Calculated properties

Calculations on H⁻ formation from gas-phase BH$_{2}$(SiH$_{3}$)⁻ by neutral loss of BH(SiH$_{3}$) with ωB97M-V//ωB97X-D3(BJ) (remark: not checked against measurements) yield a dissociation energy at 0 K of 4.35 eV. Calculations on formation of the Cl⁺ fragment ion from gaseous GeCl$_{2}$(OH$_{2}$)⁺ by neutral loss of GeCl(OH$_{2}$) with ωB97M-V//ωB97X-D3(BJ) (remark: not checked against measurements) yield a dissociation energy at 0 K of 8.06 eV. With ωB97M-V//ωB97X-D3(BJ), we obtain for the TeBr⁺ + O dissociation pathway of isolated TeOBr⁺ (remark: not checked against measurements) a dissociation energy at 0 K of 3.03 eV. With ωB97M-V//ωB97X-D3(BJ), we obtain for the gas-phase dissociation GeCl2(OH)2⁺ → GeCl2(OH) + OH⁺ (remark: not checked against measurements) a dissociation energy at 0 K of 6.03 eV. Calculations on CO elimination from gaseous W(CO)$_{2}$(NO)⁺ yielding W(CO)(NO)⁺ with ωB97M-V//ωB97X-D3(BJ) (remark: not checked against measurements; a ground state's spin is unsure; spin-contaminated) yield a dissociation energy at 0 K of 2.25 eV. Calculations on formation of the F⁺ fragment ion from gaseous TeOF$_{2}$⁺ by neutral loss of TeOF with ωB97M-V//ωB97X-D3(BJ) (remark: not checked against measurements) yield a dissociation energy at 0 K of 10.50 eV. With ωB97M-V//ωB97X-D3(BJ), we obtain for the gas-phase dissociation MoCl(PMe3)2⁻ → Mo(PMe3)2⁻ + Cl (remark: not checked against measurements; a ground state's spin is unsure) a dissociation energy at 0 K of 5.67 eV. With ωB97M-V//ωB97X-D3(BJ), we obtain for the gas-phase dissociation AuMe(C2H4)⁺ → AuMe⁺ + C2H4 (remark: not checked against measurements) a dissociation energy at 0 K of 1.95 eV. Calculations on the gas-phase dissociation SiCl2(NMe2)2⁻ → SiCl(NMe2)2⁻ + Cl with ωB97M-V//ωB97X-D3(BJ) (remark: not checked against measurements; the ion is at best metastable; a dipole-bound anion wouldn't show in this basis) yield a dissociation energy at 0 K of 3.02 eV. Calculations on the gas-phase reaction OsI₄⁻ → OsI₃⁻ + I with ωB97M-V//ωB97X-D3(BJ) (remark: not checked against measurements; unsure, as CCSD(T) disagrees) yield a dissociation energy at 0 K of 2.08 eV. Calculations on I⁻ formation from gas-phase SnBrI$_{3}$⁻ by neutral loss of SnBrI$_{2}$ with ωB97M-V//ωB97X-D3(BJ) (remark: not checked against measurements) yield a dissociation energy at 0 K of 2.01 eV. With ωB97M-V//ωB97X-D3(BJ), we obtain for the gas-phase dissociation SiHFI⁻ → SiHF⁻ + I (remark: not checked against measurements) a dissociation energy at 0 K of 3.55 eV. With ωB97M-V//ωB97X-D3(BJ), we obtain for the gas-phase dissociation C5Me5⁺ → C9H12 (SMILES CC1=C(C)C(C)=C(C)[C]1) + CH3⁺ (parent molecule: pentamethylcyclopentadienyl radical) (remark: not checked against measurements) a dissociation energy at 0 K of 7.44 eV. Calculations on the gas-phase dissociation SiBr(OMe)⁻ → Si(OMe)⁻ + Br with ωB97M-V//ωB97X-D3(BJ) (remark: not checked against measurements) yield a dissociation energy at 0 K of 4.10 eV. Calculations on the gas-phase dissociation GaMe(NHtBu)⁺ → GaMe⁺ + NHtBu with ωB97M-V//ωB97X-D3(BJ) (remark: not checked against measurements) yield a dissociation energy at 0 K of 3.80 eV. With ωB97M-V//ωB97X-D3(BJ), we obtain for the gas-phase dissociation CH2FCHF2⁻ (in loosely held pieces) → CHF2CHF⁻ (as loosely held pieces) + H (parent molecule: 1,1,2-trifluoroethane) (remark: not checked against measurements; the ion is at best metastable) a dissociation energy at 0 K of 1.93 eV.